{"compound": "SiF3I adsorbed on Ni/Si-terminated NiSi(010) (axes b < a < c)", "method": "r2SCAN+rVV10//rev-vdW-DF2", "remark": "the same calculation in rev-vdW-DF2 missed its lab check on binding energies", "Gibbs free energy change on adsorption (harmonic) at 200 °C and 10 Pa [eV]": 0.75, "Gibbs free energy change on adsorption (harmonic) at 300 °C and 10 Pa [eV]": 0.99, "Gibbs free energy change on adsorption (harmonic) at 400 °C and 10 Pa [eV]": 1.22}
{"compound": "Al(N(CH3)2)(CH3)2 adsorbed on Mo(111)", "method": "optB88-vdW//rev-vdW-DF2", "remark": "the same calculation in rev-vdW-DF2 missed its lab check on binding energies", "Gibbs free energy change on adsorption (harmonic) at 200 °C and 10 Pa [eV]": -1.94, "Gibbs free energy change on adsorption (harmonic) at 300 °C and 10 Pa [eV]": -1.63, "Gibbs free energy change on adsorption (harmonic) at 400 °C and 10 Pa [eV]": -1.32}
{"compound": "C2H2 on the Si-terminated (021) facet of TiSi2 in the C49 structure (axis convention a < c < b)", "method": "r2SCAN+rVV10//rev-vdW-DF2", "remark": "the same calculation in rev-vdW-DF2 missed its lab check on binding energies", "Gibbs free energy change on adsorption (harmonic) at 200 °C and 10 Pa [eV]": -1.33, "Gibbs free energy change on adsorption (harmonic) at 300 °C and 10 Pa [eV]": -1.06, "Gibbs free energy change on adsorption (harmonic) at 400 °C and 10 Pa [eV]": -0.80}
{"compound": "Zn adatom on Ir(111)", "method": "optB88-vdW//rev-vdW-DF2", "remark": "the same calculation in rev-vdW-DF2 missed its lab check on binding energies", "Gibbs free energy change on adsorption (harmonic) at 200 °C and 10 Pa [eV]": -0.70, "Gibbs free energy change on adsorption (harmonic) at 300 °C and 10 Pa [eV]": -0.50, "Gibbs free energy change on adsorption (harmonic) at 400 °C and 10 Pa [eV]": -0.30}
{"compound": "RuO4 adsorbed on Ru(0001)", "method": "optB88-vdW//rev-vdW-DF2", "remark": "the same calculation in rev-vdW-DF2 missed its lab check on binding energies; some starts fell apart, so it may be short-lived", "Gibbs free energy change on adsorption (harmonic) at 200 °C and 10 Pa [eV]": -3.49, "Gibbs free energy change on adsorption (harmonic) at 300 °C and 10 Pa [eV]": -3.25, "Gibbs free energy change on adsorption (harmonic) at 400 °C and 10 Pa [eV]": -3.00}
{"compound": "SiH3Br adsorbed on Si-terminated t-WSi2(112)", "method": "r2SCAN+rVV10//rev-vdW-DF2", "remark": "the same calculation in rev-vdW-DF2 missed its lab check on binding energies", "Gibbs free energy change on adsorption (harmonic) at 200 °C and 10 Pa [eV]": 0.70, "Gibbs free energy change on adsorption (harmonic) at 300 °C and 10 Pa [eV]": 0.92, "Gibbs free energy change on adsorption (harmonic) at 400 °C and 10 Pa [eV]": 1.14}
{"compound": "AlH2(N(CH3)2) on the (110) surface of tungsten", "method": "rev-vdW-DF2", "remark": "this method missed its lab check on binding energies", "Gibbs free energy change on adsorption (harmonic) at 200 °C and 10 Pa [eV]": -2.02, "Gibbs free energy change on adsorption (harmonic) at 300 °C and 10 Pa [eV]": -1.73, "Gibbs free energy change on adsorption (harmonic) at 400 °C and 10 Pa [eV]": -1.45}
{"compound": "Al(CH3)I2 adsorbed on Al/Sc-terminated Al3Sc(111)", "method": "optB88-vdW//rev-vdW-DF2", "remark": "the same calculation in rev-vdW-DF2 missed its lab check on binding energies", "Gibbs free energy change on adsorption (harmonic) at 200 °C and 10 Pa [eV]": -0.88, "Gibbs free energy change on adsorption (harmonic) at 300 °C and 10 Pa [eV]": -0.61, "Gibbs free energy change on adsorption (harmonic) at 400 °C and 10 Pa [eV]": -0.35}
{"compound": "Al(N(CH3)2)2(EtCp) adsorbed on Al/Ir-terminated IrAl(110)", "method": "rev-vdW-DF2", "remark": "this method missed its lab check on binding energies", "Gibbs free energy change on adsorption (harmonic) at 200 °C and 10 Pa [eV]": -1.88, "Gibbs free energy change on adsorption (harmonic) at 300 °C and 10 Pa [eV]": -1.52, "Gibbs free energy change on adsorption (harmonic) at 400 °C and 10 Pa [eV]": -1.17}
{"compound": "Al(CH3CH(CH2)CH3)3 adsorbed on Al/Ni-terminated NiAl(110)", "method": "optB88-vdW//rev-vdW-DF2", "remark": "the same calculation in rev-vdW-DF2 missed its lab check on binding energies; some starts fell apart, so it may be short-lived", "Gibbs free energy change on adsorption (harmonic) at 200 °C and 10 Pa [eV]": 0.08, "Gibbs free energy change on adsorption (harmonic) at 300 °C and 10 Pa [eV]": 0.37, "Gibbs free energy change on adsorption (harmonic) at 400 °C and 10 Pa [eV]": 0.67}
{"compound": "SiH2Cl2 on the mixed cobalt/silicon-terminated CoSi2 (110) surface", "method": "rev-vdW-DF2", "remark": "this method missed its lab check on binding energies; some starts fell apart, so it may be short-lived", "Gibbs free energy change on adsorption (harmonic) at 200 °C and 10 Pa [eV]": 0.76, "Gibbs free energy change on adsorption (harmonic) at 300 °C and 10 Pa [eV]": 0.99, "Gibbs free energy change on adsorption (harmonic) at 400 °C and 10 Pa [eV]": 1.22}
{"compound": "CH3C(CH3)NH adsorbed on the nitrogen-terminated (10-11) face of epsilon-phase TaN", "method": "RPBE//rev-vdW-DF2", "remark": "the same calculation in rev-vdW-DF2 missed its lab check on binding energies", "Gibbs free energy change on adsorption (harmonic) at 200 °C and 10 Pa [eV]": -0.16, "Gibbs free energy change on adsorption (harmonic) at 300 °C and 10 Pa [eV]": 0.14, "Gibbs free energy change on adsorption (harmonic) at 400 °C and 10 Pa [eV]": 0.43}